Computed values

Ba3HfSn2O9 in #123, lattice parameters set to Sr3HfSn2O9 values by HSE06@PBE -> computed band-gap energy 3.84 eV
Ni4AgAuSn2 in #123, -1.5% (001) biaxial strain by MACE-MPA-0 (machine-learned potential) -> volume per atom 14.7 A^3/atom
MgZnTe2 in P-4m2 by DFT-PBE -> computed band-gap energy 1.48 eV
WMo3S8 in #44 by PBE+D3(BJ) -> hole effective mass (harmonic mean over directions) 0.687 m0